DFT results

Pt3Te (space group I4/mmm)
functional: r2SCAN+D4
magnetic moment: 0.00 Bohr magnetons per atom

ordered Zr0.25Ti0.75N (space group Cmmm)
functional: r2SCAN meta-GGA
magnetic moment: 0.00 Bohr magnetons per atom

Hf3C2O (space group C2/m)
functional: r2SCAN meta-GGA
magnetic moment: 0.00 Bohr magnetons per atom

Ti11N20 (space group P4/mmm)
functional: r2SCAN meta-GGA
magnetic moment: 0.00 Bohr magnetons per atom